DFT results

Q: What does DD-r²SCAN give for a vacancy on the Ga sublattice adjacent to the F interstitial ($\mathrm{V_{Ga}}$–$\mathrm{F_{i}}$) in GaN (gallium(III) nitride) (net spin 1 μB at charge +1 and 2 μB at charge 0) (remark: the spin is unsure; may be a broken-symmetry spin state; the same atoms are lower as another defect; such barriers missed their lab check, and real ones can be far lower)?
A: The classical capture barrier from the configuration-coordinate curves (hole capture at charge 0) is 0.21 eV and the Marcus capture barrier (hole capture at charge 0) is 0.24 eV.

Task: estimate the HISS result for an Al interstitial ($\mathrm{Al_{i}}$) in sapphire (aluminum oxide) (net spin 1 μB at charge 0 and 0 μB at charge -1, in a metastable form at charge 0) (remark: such barriers missed their lab check, and real ones can be far lower).
Answer: classical capture barrier from the configuration-coordinate curves (electron capture at charge 0) 0.00 eV and Marcus capture barrier (electron capture at charge 0) 0.00 eV

Task: estimate the HSE result for Si replacing Ga adjacent to the F interstitial ($\mathrm{Si_{Ga}}$–$\mathrm{F_{i}}$) in InGaZnO$_4$ (IGZO) (P2/m) (with its cations ordered, net spin 2 μB at charge +2 and 1 μB at charge +1) (remark: the same atoms are lower as another defect; the pair isn't bound at some charges; from an extrapolated curve; such barriers missed their lab check, and real ones can be far lower).
Answer: classical capture barrier from the configuration-coordinate curves (electron capture at charge +2) 0.43 eV, Marcus capture barrier (electron capture at charge +2) 0.62 eV and Marcus capture barrier (hole capture at charge +1) 0.21 eV

Q: What does HSE give for C replacing O ($\mathrm{C_{O}}$) in bixbyite indium(III) oxide (Ia$\bar{3}$) (net spin 0 μB at charge +6 and 1 μB at charge +5) (remark: it has rearranged away from the named sites; one charge is never the lowest (negative U); an unsure charge correction; from an extrapolated curve; such barriers missed their lab check, and real ones can be far lower)?
A: The classical capture barrier from the configuration-coordinate curves (electron capture at charge +6) is 0.22 eV and the Marcus capture barrier (electron capture at charge +6) is 0.16 eV.

Task: estimate the HSE result for As replacing Ga ($\mathrm{As_{Ga}}$) in monoclinic gallium(III) oxide (on the Ga site with 6 O neighbours at a mean 2.00 Å, net spin 1 μB at charge +1 and 0 μB at charge 0, in a metastable form at charge +1) (remark: one charge is never the lowest (negative U); the host also self-traps holes; such barriers missed their lab check, and real ones can be far lower).
Answer: classical capture barrier from the configuration-coordinate curves (hole capture at charge 0) 0.49 eV and Marcus capture barrier (hole capture at charge 0) 0.38 eV

Task: estimate the HSE result for B replacing Si adjacent to P replacing Si ($\mathrm{B_{Si}}$–$\mathrm{P_{Si}}$) in α-quartz silicon dioxide (P3$_2$21) (net spin 1 μB at charge +1 and 0 μB at charge 0, in a metastable form at charge 0) (remark: such barriers missed their lab check, and real ones can be far lower).
Answer: classical capture barrier from the configuration-coordinate curves (hole capture at charge 0) 0.02 eV and Marcus capture barrier (hole capture at charge 0) 0.04 eV

Task: estimate the DD-r²SCAN result for N replacing O ($\mathrm{N_{O}}$) in cubic scandia (net spin 1 μB at charge +2 and 0 μB at charge +1) (remark: such barriers missed their lab check, and real ones can be far lower).
Answer: classical capture barrier from the configuration-coordinate curves (electron capture at charge +2) 2.10 eV, Marcus capture barrier (electron capture at charge +2) 1.55 eV, classical capture barrier from the configuration-coordinate curves (hole capture at charge +1) 0.20 eV and Marcus capture barrier (hole capture at charge +1) 0.20 eV

Q: What does HSE give for N on O's site next to N on O's site in monoclinic HfO2 (P21/c) (on the O site with 4 Hf neighbours at a mean 2.20 Å and the O site with 4 Hf neighbours at a mean 2.20 Å, net spin 0 μB at charge 0 and 1 μB at charge -1, in a metastable form at charge 0) (remark: one charge is never the lowest (negative U); a lower electronic state was found; the carrier changes its orbital on the way; from an extrapolated curve; such barriers missed their lab check, and real ones can be far lower)?
A: The classical capture barrier from the configuration-coordinate curves (electron capture at charge 0) is 0.01 eV.